DFT results

Co (space group P6$_3$/mmc, no. 194), in uniaxial strain normal to (10-10), lateral lattice held by RPBE (remark: not checked against measurements; in PBEsol an instability sets in before the peak) -> ideal strength in uniaxial strain (first peak of the true stress) 30.2 GPa, engineering tensile strain at the peak stress 27 %
BAs (space group F$\bar{4}$3m, no. 216), in uniaxial strain normal to (100), lateral lattice held by r2SCAN (remark: not checked against measurements) -> ideal strength in uniaxial strain (first peak of the true stress) 51.6 GPa, engineering tensile strain at the peak stress 33 %, ratio of the ideal strength to the longitudinal modulus 0.179